DFT results

CuInSn2P4 (space group I-4, #82), temperature: 300 by Boltzmann equation in r2SCAN => r2SCAN direction-averaged lattice thermal conductivity κ_L at 300 K 32.3 W/m·K
Lu2O3 (space group R-3c), temperature: 300 by Boltzmann equation in r2SCAN => r2SCAN direction-averaged lattice thermal conductivity κ_L at 300 K 15.14 W/m·K [experiment: Lu2O3 (bixbyite, Ia-3): thermal conductivity 12.6 W/(m K)]
scheelite-type lead tungstate (space group I41/a, #88), temperature: 300 by Boltzmann equation in r2SCAN => r2SCAN direction-averaged lattice thermal conductivity κ_L at 300 K 1.53 W/m·K
Ca3Zn3W2O12 (space group Ia-3d, #230), temperature: 300 by Boltzmann equation in r2SCAN => r2SCAN direction-averaged lattice thermal conductivity κ_L at 300 K 2.34 W/m·K, lattice thermal conductivity along the least conductive direction at 300 K (BTE, r2SCAN) 2.34 W/m·K, highest-to-lowest directional ratio of lattice thermal conductivity κ_l at 300 K obtained by solving the BTE with r2SCAN force constants 1.00, average frequency-normalised phonon linewidth at 300 K (Boltzmann transport, r2SCAN) 3.7 %, coherence fraction κ_C/(κ_P + κ_C) at 300 K from r2SCAN BTE calculations 31 %
wurtzite-derived Zn3WN4, temperature: 300 by Boltzmann equation in r2SCAN => r2SCAN direction-averaged lattice thermal conductivity κ_L at 300 K 37.7 W/m·K, lattice thermal conductivity along the least conductive direction at 300 K (BTE, r2SCAN) 32.81 W/m·K, highest-to-lowest directional ratio of lattice thermal conductivity κ_l at 300 K obtained by solving the BTE with r2SCAN force constants 1.23, average frequency-normalised phonon linewidth at 300 K (Boltzmann transport, r2SCAN) 0.6 %, coherence fraction κ_C/(κ_P + κ_C) at 300 K from r2SCAN BTE calculations 0.0 %
CaZrO3 (calcium zirconate) (space group R3c, #161), temperature: 300 by Boltzmann equation in r2SCAN => r2SCAN direction-averaged lattice thermal conductivity κ_L at 300 K 8.7 W/m·K [experiment: CaZrO3 (Pnma): thermal conductivity 4.6 W/(m K) (commercial dielectric ceramic grade)]
delafossite copper gallium oxide (space group R-3m, #166) by Boltzmann equation in r2SCAN => r2SCAN direction-averaged lattice thermal conductivity κ_L at 300 K 29.6 W/m·K
hexagonal yttrium oxide (space group P-3m1, #164), temperature: 300 by Boltzmann equation in r2SCAN => r2SCAN direction-averaged lattice thermal conductivity κ_L at 300 K 5.8 W/m·K [experiment: Y2O3 (Ia-3): thermal conductivity 13 W/(m K) (ceramic, 298 K, laser flash)]